Calculated properties

rhodium [#225], molybdenum replacing rhodium at the pure edge (1/2)⟨110⟩ dislocation, b = 1/2⟨110⟩, ξ ∥ ⟨112⟩, (111) glide plane, defect repeated periodically every 9.3 Å along the line by DFT-PBEsol → distance from Mo to its nearest atom (at the core) 2.61 Å, Löwdin charge of Mo (at the core) 0.27 e, distance of its best site from the core's centre 4.3 Å, excess Voronoi volume of its best site in the clean core 4.8 %
Mo interstitial in hydrogenated amorphous silicon (a-Si:H, 10 at.% H), charge state 0, ground-state site in each structural model, averaged over models by DFT (r2SCAN) (remark: this method missed its lab check; a learned potential made the glass) → distance from Mo to its nearest atom 2.29 Å
one excess Mo atom in methyl-terminated silicate glass (SiCOH) having 2 methyl groups per 3 Si atoms, charge state 0, ground-state site in each structural model, averaged over models by DFT (r2SCAN) (remark: this method missed its lab check; the glass is a bond-switching model) → distance from Mo to its nearest atom 1.73 Å
Mo atom dissolved interstitially in amorphous Zr2Al2O7, charge state +2, ground-state site in each structural model, averaged over models by DFT (r2SCAN) (remark: this method missed its lab check; a learned potential made the glass) → distance from Mo to its nearest atom 2.04 Å